Calculated properties

Ag5BiMg4 [#123], (110) slab, t_film = 7.1 Å / r2SCAN+D4+SOC / density of states within about 0.2 eV of the Fermi level 0.374 states/eV per atom
Ca3HfN6Zr2 [#12], (100) slab, t_film = 21.1 Å / HSEsol (remark: doubtful: it includes the strain energy of another functional's geometry) / surface energy 1.12 J/m2
Mg5Zn3 [P63/mcm] / HSE06 hybrid DFT / density of states within about 0.4 eV of the Fermi level 0.300 states/eV per atom
Al3As2GaN2 [#35] / DFT (PBEsol) / lattice constant a 6.978 Å / lattice constant b 7.188 Å / lattice constant c 5.049 Å / density 4.308 g/cm³ / mean distance to the nearest neighbour 2.087 Å / mean distance from As to its 5 nearest neighbours 2.583 Å
LiTlSSe [C2], Te substituting for S, 1 in 10 / r2SCAN meta-GGA / lattice constant a 8.367 Å / lattice constant b 11.86 Å / lattice constant c 5.857 Å / mean distance from the doped site to its 4 nearest neighbours 2.770 Å / change in volume per atom 1.831 %
TaRh2Al [I4/mmm], (100) surface, 4.0 Å film / SevenNet-l3i5 (machine-learned potential) / surface energy 2.05 J/m2
Cl5Cs2In [#107], Va_{Cs}⁰ center, 32-atom supercell / mTASK / net spin moment of the cell 1 μB / largest spin moment on one atom 0.054 μB
Ag3AlGa2S6 [#157] / r2SCAN meta-GGA / formation energy -0.61 eV/atom
ZrTiO4 [I41md] / r2SCAN+rVV10 / formation energy -3.54 eV/atom; vs measured: ZrTiO4 (Pbcn): formation enthalpy = -2024.1 kJ/mol (298 K)
ordered Ga0.5Al0.5Bi [#122] / r2SCAN meta-GGA / formation energy -0.01 eV/atom
Ba2Ti2O5 [P4/mmm], neutral He interstitial, 36-atom cell, from the pure elements / optB88-vdW (remark: doubtful: it includes the strain energy of another functional's geometry) / formation energy 1.11 eV
F3Na3O3W [#146] / DFT-LDA / mean electron effective mass 2.32 m_e